- cubic Y2O3, Ca replacing Y complexed with F replacing O, charge +1, spin 1/2, on the Y site with 6 O at a mean 2.28 Å, about C1 symmetry, nucleus: Y with 6 O at 2.16 to 2.55 Å, 2.55 Å from the atom with the most spin: DFT-HSE06 (remark: the isotropic part lacks core polarization) smallest-magnitude principal component of A(⁸⁹Y) 5.06 MHz, intermediate-magnitude principal value of the ⁸⁹Y hyperfine tensor 11.1 MHz, yttrium-89 principal hyperfine coupling of greatest magnitude 11.2 MHz